[DFT-r2SCAN] Sc₃PtGe₃ (scandium platinum germanide) (C2/m): unscreened free-electron (Drude) plasma energy = 2.64 eV, minimum Drude plasma frequency over polarization directions = 2.34 eV, ħω of the lowest plasmon = 16.06 eV, fraction of incident sunlight absorbed by an opaque specimen = 49 %, luminous transmittance of a 10 nm thick film = 29 %, spectral width of the indefinite-permittivity range = 0.00 eV
[r2SCAN+rVV10] AuBr₂ClCs (I4/mmm): formation energy = -1.13 eV atom⁻¹
[DFT-HSE06] Li₂Mo₃S₄ (lithium molybdenum sulfide) (P1): calculated Eg (direct) = 2.29 eV, calculated Eg^SOC = 2.15 eV
[DFT-r2SCAN] Ta2GeC (P63/mmc): modulus of the germanium nuclear quadrupole coupling e²Qq/h = 51.8 MHz, highest-frequency Ge NQR line = 8.63 MHz, electric field gradient Vzz at C = -0.06 ×10²¹ V/m², carbon electric field gradient (EFG) asymmetry parameter = 0.00